Simulation summary

NiCu$_2$Al (F-43m, No. 216)
functional: r²SCAN
mean density of states in a window of roughly ±0.2 eV centred on E$_F$: 0.382 states/eV per atom
average Fermi velocity: 8.480 10⁵ m/s
Hill shear modulus: 45.59 GPa
E$_{VRH}$: 125.5 GPa
second-order elastic constant C$_{11}$: 175.8 GPa
second-order elastic constant C$_{12}$: 164.8 GPa